crystal & system & theory & remark & result \\
\hline
the aqueous equilibrium [FeF3(H2O)3] ⇌ [FeF3(OH)(H2O)2]⁻ + H⁺ & - & ωB97M-V/C-PCM//B3LYP-D4 with no outer waters and a literature proton hydration energy & the same calculation in ωB97M-V/SMD missed its lab check & pKa (25 °C) 4.7 \\
aqueous-phase deprotonation reaction [Fe(C$_{2}$H$_{3}$N$_{3}$)(H$_{2}$O)$_{5}$]²⁺ → [Fe(C$_{2}$H$_{2}$N$_{3}$)(H$_{2}$O)$_{5}$]⁺ + H⁺ & ligand, in any protonation state: 1,2,4-triazole & PBE0-D3(BJ)/SMD//B3LYP-D4 with no outer waters and a literature proton hydration energy & the same calculation in ωB97M-V/SMD missed its lab check; the method's mean absolute error on like measurements is 4.1 log units & pKa (25 °C) 8.9 \\
acid dissociation [TiCl(OH)$_{3}$(H$_{2}$O)$_{2}$] ⇌ [TiCl(OH)$_{4}$]⁻ + H$_{2}$O + H⁺ in aqueous solution & - & LC-ωPBE-D3(BJ)/SMD//B3LYP-D4 with no outer waters and a literature proton hydration energy & the same calculation in ωB97M-V/SMD missed its lab check; the method's mean absolute error on like measurements is 4.1 log units & pKa (25 °C) 3.8 \\
the aqueous equilibrium [Cu(NH2OH)(H2O)5]²⁺ ⇌ [Cu(NH2OH)(OH)(H2O)3]⁺ + H2O + H⁺ & ligand, in any protonation state: hydroxylamine & ωB97M-V/SMD//B3LYP-D4 with 12 explicit outer waters & this method missed its lab check; the method's mean absolute error on like measurements is 1.6 log units & pKa (25 °C) 5.0; Δ$_{r}$G° at 25 °C 28.7 kJ mol⁻¹ \\
aqueous equilibrium [MoOCl(OH)3(H2O)]⁻ ⇌ [MoO2Cl(OH)2]²⁻ + H2O + H⁺ & - & PBE0-D3(BJ)/SMD//B3LYP-D4 with no outer waters and a literature proton hydration energy & the same calculation in ωB97M-V/SMD missed its lab check; the method's mean absolute error on like measurements is 4.1 log units & pKa (25 °C) 14.5 \\
the aqueous equilibrium [Cu(C2H6O7P2)(H2O)3] + H2O ⇌ [Cu(C2H5O7P2)(H2O)4]⁻ + H⁺ & ligand, in any protonation state: 1-hydroxyethane-1,1-diphosphonate & ωB97M-V/SMD//B3LYP-D4 with no outer waters and a literature proton hydration energy & this method missed its lab check; the method's mean absolute error on like measurements is 4.1 log units & pKa (25 °C) 7.6; Δ$_{r}$G° at 25 °C 43.3 kJ mol⁻¹ \\
the aqueous equilibrium [V(H2O)6]³⁺ ⇌ [V(OH)(H2O)5]²⁺ + H⁺ & - & ωB97M-V/SMD//B3LYP-D4 with 12 explicit outer waters & this method missed its lab check; the method's mean absolute error on like measurements is 1.6 log units & pKa (25 °C) 3.6; Δ$_{r}$G° at 25 °C 20.7 kJ mol⁻¹ \\
acid dissociation [Cu(NH$_{3}$)$_{2}$(H$_{2}$O)$_{4}$]²⁺ ⇌ [Cu(NH$_{3}$)$_{2}$(OH)(H$_{2}$O)$_{2}$]⁺ + H$_{2}$O + H⁺ in water & - & ωB97M-V/C-PCM//B3LYP-D4 with no outer waters and a literature proton hydration energy & the same calculation in ωB97M-V/SMD missed its lab check & pKa (25 °C) 5.8 \\
acid ionization [SnF$_{2}$(OH)$_{2}$(H$_{2}$O)$_{2}$](aq) ⇌ H⁺(aq) + [SnF$_{2}$(OH)$_{3}$(H$_{2}$O)]⁻(aq) & - & r²SCAN-D4/SMD//B3LYP-D4 with no outer waters and a literature proton hydration energy & the same calculation in ωB97M-V/SMD missed its lab check; the method's mean absolute error on like measurements is 4.0 log units & pKa (25 °C) 2.8 \\
acid dissociation [SrCl(H$_{2}$O)$_{7}$]⁺(aq) ⇌ [SrCl(OH)(H$_{2}$O)$_{5}$](aq) + H$_{2}$O + H⁺(aq) & - & r²SCAN-D4/SMD//B3LYP-D4 with no outer waters and a literature proton hydration energy & the same calculation in ωB97M-V/SMD missed its lab check; the method's mean absolute error on like measurements is 4.0 log units & pKa (25 °C) 16.2 \\
formation of neutral [Mn(NO$_{3}$)(OH)(H$_{2}$O)$_{4}$] and H⁺ from the [Mn(NO$_{3}$)(H$_{2}$O)$_{5}$]⁺ cation in water & ligand, in any protonation state: nitrate & LC-ωPBE-D3(BJ)/SMD//B3LYP-D4 with no outer waters and a literature proton hydration energy & the same calculation in ωB97M-V/SMD missed its lab check; the method's mean absolute error on like measurements is 4.1 log units & pKa (25 °C) 12.2 \\
aqueous-phase deprotonation reaction [Fe(C$_{4}$H$_{5}$O$_{6}$)(H$_{2}$O)$_{4}$]²⁺ → [Fe(C$_{4}$H$_{4}$O$_{6}$)(H$_{2}$O)$_{4}$]⁺ + H⁺ & ligand, in any protonation state: L-tartrate & ωB97M-V/SMD//B3LYP-D4 with 12 explicit outer waters & this method missed its lab check; the method's mean absolute error on like measurements is 1.6 log units & pKa (25 °C) 1.5; Δ$_{r}$G° at 25 °C 8.6 kJ mol⁻¹ \\